Computed values

Crystal; Space group; System; Theory; Remark; Result
hexagonal Ti2AlC; P63/mmc; argon trapped by the aluminum vacancy, 6 Ti and 6 Al around Ar, counting the energy to form the vacancy, Ar dissolved from its own gas, removed Al placed in a pure Al reservoir; r2SCAN+rVV10 on rescaled r2SCAN geometries; not checked against measurements; "energy of solution ΔE_sol (ZPE not included) 5.07 eV; solution energy including r2SCAN zero-point energy 5.10 eV"
an extra Ag atom in amorphous silicon oxycarbide with 9% C and no H; -; charge +1, Fermi level at mid-gap, mean over cells' lowest sites; r2SCAN+rVV10 on r2SCAN geometries; "not checked against measurements; the glass is a bond-switching model"; "formation energy in the Ag-rich limit (bulk Ag reference) 1.69 eV; insertion energy relative to an isolated Ag atom -1.48 eV"